First-principles data

trinickel silicide [No. 221], Mn impurity, chemical-potential range limited by precipitation of the pure elements or by vacancies forming spontaneously, without other compounds as competing phases by PBEsol on r²SCAN geometries (remark: the same calculation in r2SCAN missed its lab check; this route is in doubt) → equilibrium activation energy of diffusion by Ni vacancies, from its most stable site (Ni-rich) 3.25 eV, equilibrium activation energy of diffusion by Ni vacancies, from its most stable site (Si-rich) 2.09 eV
nickel monosilicide [No. 62], Hf impurity, chemical-potential range limited by precipitation of the pure elements or by vacancies forming spontaneously, without other compounds as competing phases by RPBE on r²SCAN geometries (remark: the same calculation in r2SCAN missed its lab check; this route is in doubt) → equilibrium activation energy of diffusion by Ni vacancies, from its most stable site (Ni-rich) 5.44 eV, equilibrium activation energy of diffusion by Ni vacancies, from its most stable site (Si-rich) 2.67 eV
Ni2Si [Pnma], dissolved Ge, rich limits set by the pure elements or spontaneous vacancies, ignoring other compounds by RPBE on r²SCAN geometries (remark: the same calculation in r2SCAN missed its lab check) → equilibrium activation energy of diffusion by Ni vacancies, from its most stable site (Ni-rich) 5.07 eV, equilibrium activation energy of diffusion by Ni vacancies, from its most stable site (Si-rich) 1.98 eV